First-principles data

tetragonal H4LiW (space group I4_1/amd, #141) by r²SCAN → magnetization M 0.00 μB/atom
trigonal BIr3Ru (space group P3m1, #156) by r2SCAN, from the Fermi surface → mean free-carrier plasma frequency ω_pl 7.13 eV
tetragonal BaCu3Te3 (space group P4/nmm, #129) by r²SCAN → magnetization M 0.00 μB/atom
trigonal rubidium hexafluorostannate (Rb2SnF6) (space group P-3m1, #164) by r²SCAN → mass per unit volume 4.43 g/cc, signed distance to the hull of all other phases (positive above) -71 meV per atom, atomisation energy per atom 4.11 eV/atom
Mg5Cu2Ge (space group I4/mcm) by r²SCAN → formation energy per atom -0.10 eV/atom
half-Heusler BiRhZr by HSE06 → computed band gap 1.35 eV
tetragonal AlCuP4Sn2 (space group I-4, #82), gap: HSE06, wavelength: 589, thickness: 100 by r2SCAN with independent particles and HSE06's gap, where absorption reaches 1 per μm → E(α = 1 μm⁻¹) 1.55 eV
La2ZnO2I4 (space group P-4m2), temperature: 300 by Boltzmann equation in PET-MAD, on a structure that the potential relaxed and DFT didn't → wave-like tunneling fraction of κ_L at 300 K from the Boltzmann transport equation with a machine learning potential 3 %, four-phonon scattering fraction for heat-carrying phonons at 300 K (BTE, MLIP) 12 %, phonon mean free path at 50% cumulative lattice thermal conductivity at 300 K (BTE, machine-learning potential) 14.7 nm
HCl (space group Cmc21) by time-dependent LDA → main EELS peak energy (TDDFT) 21.0 eV
hexagonal N3Nb2V (space group P-62m, #189) by r²SCAN → maximum local magnetic moment 0.39 μ_B, μ_0M_s 0.00 T, abs((N_↑ − N_↓)/(N_↑ + N_↓)) at E_F 0.0 %, magnetic energy difference ΔE = E_other − E_FM (lowest-energy other order) -7.8 meV per magnetic atom
tetragonal BeSiTh (space group P4/nmm, #129) by r2SCAN+rVV10 → magnetization M 0.00 μB/atom
hexagonal Ba3CaCl6O (space group P6_3mc, #186) by r2SCAN+rVV10, for one domain at 0 K → abs(d_33) 10.9 pC/N
h-tungsten(VI) oxide (space group P6/mmm, #191) by r2SCAN+U → mass per unit volume 6.44 g/cc [experiment: WO3 (P21/c): density = 7.16 g/cm³ (crystalline, approximate)]
L12 LaPd3 by isotropic Eliashberg theory in PBEsol → isotropic Eliashberg T_c 0.0 K
trigonal CoMnO2 (space group P3m1, #156) by r2SCAN+U → magnetization M 0.00 μB/atom
NaSrLaBr6 (space group P-31c) by r²SCAN → formation energy per atom -2.19 eV/atom
K3ICl4 (space group P-3m1) by r²SCAN → formation energy per atom -1.72 eV/atom
orthorhombic phosphorus oxynitride (PON) (space group Pmmn, #59) by r²SCAN → magnetization M 0.00 μB/atom
cubic CdLuPd2 (space group Fm-3m, #225) by r²SCAN → magnetization M 0.00 μB/atom
tetragonal Cs5CuI4 (space group P4/m, #83) by r2SCAN+rVV10 → formation energy per atom -1.32 eV/atom
BC2N (space group P2221) by r2SCAN+D4 → mass per unit volume 3.48 g/cc, signed distance to the hull of all other phases (positive above) 526 meV per atom
calcite-type indium orthoborate by r2SCAN, with polar phonons by Feynman's polaron → phonon-renormalised electron mass (Fröhlich polaron) 0.654 mₑ
orthorhombic Hg2Nb2O7 (space group Ima2, #46) by r²SCAN (remark: without LO-TO splitting) → highest optical phonon frequency at Γ 878 cm^-1
orthorhombic AlCaHO5Si (space group P2_12_12_1, #19) by r²SCAN → magnetization M 0.00 μB/atom
KAlAsH (space group P3m1) by at 0 K, r2SCAN → maximum clamped Pockels coefficient r^S 1.60 pm/V, maximum n³r (clamped) 22.6 pm/V, n³r^S/ε in the optimum orientation (ε ∥ applied field) 2.52 pm/V
tetragonal AlAs2CuLi2 (space group P-4m2, #115) by HSE06 → computed band gap 1.24 eV
NaLiMg2As2 (space group P-4m2) by r2SCAN+rVV10 → computed band gap 1.82 eV
trigonal F18Hg3Rb4Sn3 (space group P-3, #147) by an independent-particle absorption spectrum (r2SCAN+rVV10, shifted to HSE06's gap) → Δn(589 nm) 0.496, refractive index n (λ = 589 nm) 1.79, computed optical absorption edge minus bandgap 0.12 eV
inverse spinel zinc orthostannate (space group Imma, #74) by r²SCAN (remark: or more) → maximum eigenvalue of the hole effective-mass tensor 50 mₑ
hexagonal ordered Sr0.5Ca0.5As (space group P-62m, #189) by HSE06 → computed band gap 0.67 eV
Ba3Sn4F2 (space group I4/mmm) by r2SCAN+rVV10 → formation energy per atom -1.65 eV/atom
orthorhombic IScSe (space group Pmmn, #59) by r2SCAN+D4 (remark: without LO-TO splitting) → highest optical phonon frequency at Γ 267 cm^-1